First-principles data

r2SCAN on r2SCAN+rVV10 geometries gives a surface N atom (bonded to 3 Si, and to Si of the adsorbate; level with the adsorbate-free surface's top heavy atom) beside intact adsorbed SiF4 on beta-Si₃N₄ (0001) (clean surface) (0.67 nm⁻² coverage) (remark: the surface is metastable, as it has a lower form; partly dissociated, with a bond stretched by over 18%; at best metastable, as a reacted form is lower) a Bader effective charge of nitrogen in the ground state of -2.33 e and a q_Bader(N) with the core hole (hole charge included) of -1.78 e. r2SCAN gives an N atom (bonded to 5 Ta at 2.02 to 2.46 Å; 3.5 Å from the defect's centre; in the electrode's outer plane) at Al on Hf's site (3.2 Å into the monoclinic HfO2(001) from the electrode's outer plane) in a stack of monoclinic HfO2(001) between TaN(001) electrodes (remark: one small model of the interface; the stack has a lower, rebuilt form; includes a wider rearrangement of the stack; atoms move off their sites) a Bader atomic charge QB(N) in the electronic ground state of -1.68 e. r2SCAN predicts that a Ti_Al-Ca_Al pair in wurtzite aluminium nitride (No. 186) (charge 0, atom: N with 1 Ti at 1.85 Å, 2 Al at 1.87 Å and 1 Ca at 2.23 Å, 1.9 Å from the defect) has a ground-state partial charge on nitrogen from Bader analysis of -1.96 e and a shift in the QTAIM atomic charge of N from its value in the defect-free crystal of 0.44 e. r2SCAN on r2SCAN+rVV10 geometries gives an N atom (bonded to 2 C and Hf; one of 2 alike) of intact adsorbed HfCp(NMe2)3 on monoclinic HfO₂(001) hydroxylated to 7.6 bridged OH groups/nm² (0.95 nm⁻² coverage) (remark: partly dissociated, with a bond stretched by over 18%; at best metastable, as a reacted form is lower) a Bader effective charge of nitrogen in the ground state of -1.26 e, a q_Bader(N) with the core hole (hole charge included) of -1.19 e, a ΔN_Bader of the adsorbate (core-hole state minus ground state, overestimates charge transfer) of 0.15 and a highest minus lowest initial-state N 1s core-level shift (CLS) among like atoms of 0.09 eV. r2SCAN on r2SCAN+rVV10 geometries predicts that an N atom (in C6H18HfN3; bonded to 2 C and Hf) of the adsorbed product of the step Hf(NMe2)3* → Hf(NMe2)2* + NMe2* (earlier: Hf(NMe2)4 dissociates at its bond to NMe2) on clean Ge(100)-p(2×2) surface with asymmetric dimers (0.78 nm⁻² coverage) (remark: the product may have lower forms; less sure, as electrons probably drifted into a level that the hole pulls down) has a q_Bader(N) with the core hole (hole charge included) of -1.20 e and a ΔN_Bader of the adsorbate (core-hole state minus ground state, overestimates charge transfer) of 0.40. r2SCAN on r2SCAN+rVV10 geometries predicts that an N atom (bonded to H and 2 C, and to Cu of the surface) of intact adsorbed HNEtMe on bare Cu(111) (coverage 1.14 per nm²) has a Bader effective charge of nitrogen in the ground state of -1.14 e, a q_Bader(N) with the core hole (hole charge included) of -1.20 e and a ΔN_Bader of the adsorbate (core-hole state minus ground state, overestimates charge transfer) of 0.41. r2SCAN on r2SCAN+rVV10 geometries gives an N atom (bonded to 2 C and Si, and to In of the surface; one of 2 alike) of intact adsorbed SiMe2(NMe2)2 on bare bixbyite In2O3(111) (coverage 0.56 per nm²) a Bader effective charge of nitrogen in the ground state of -1.47 e, a q_Bader(N) with the core hole (hole charge included) of -1.30 e, a ΔN_Bader of the adsorbate (core-hole state minus ground state, overestimates charge transfer) of 0.19 and a highest minus lowest initial-state N 1s core-level shift (CLS) among like atoms of 0.07 eV. r2SCAN on r2SCAN+rVV10 geometries predicts that an N atom (bonded to C and W) of intact adsorbed W(NtBu)2(NMe2)2 on adsorbate-free Ir (111) facet (0.63 nm⁻² coverage) (remark: a charge-transfer final state, so the main line may lie higher) has a q_Bader(N) with the core hole (hole charge included) of -1.13 e and a ΔN_Bader of the adsorbate (core-hole state minus ground state, overestimates charge transfer) of 0.81. r2SCAN on r2SCAN+rVV10 geometries predicts that an N atom (in C4H12NSi; bonded to 2 C and Si, and to Si of the surface) of reacted SiH2(NEt2)2 (split into C4H12NSi (on Si) and C4H10N (on Si)) on clean Si(100)-p(2×2) surface with asymmetric dimers (0.42 nm⁻² coverage) (remark: other products may be lower) has a Bader effective charge of nitrogen in the ground state of -1.61 e, a q_Bader(N) with the core hole (hole charge included) of -1.38 e and a ΔN_Bader of the adsorbate (core-hole state minus ground state, overestimates charge transfer) of 0.43. r2SCAN gives a Hᵢ-Sc_Ga pair in hexagonal gallium(III) nitride (charge state +1) a q_Bader(N) averaged over 2 atoms 3.4 Å from the defect center of -1.62 e and a q_Bader(Ga) averaged over 3 atoms 4.0 Å from the defect center of 1.61 e. r2SCAN on r2SCAN+rVV10 geometries gives an N atom (in C8H24N4Ta; bonded to 2 C and Ta; N-C 1.45 Å, N-Ta 2.03 Å) of the adsorbed product of the step O-H* + Ta(NMe2)5 → O-Ta(NMe2)4* + HNMe2 on hydroxylated w-ZnO(0001) with a bridging OH coverage of 5.6 nm⁻² (0.92 nm⁻² coverage) (remark: the slab has an unscreened polarization field; the product may have lower forms) a Bader effective charge of nitrogen in the ground state of -1.25 e, a q_Bader(N) with the core hole (hole charge included) of -1.19 e and a ΔN_Bader of the adsorbate (core-hole state minus ground state, overestimates charge transfer) of 0.22.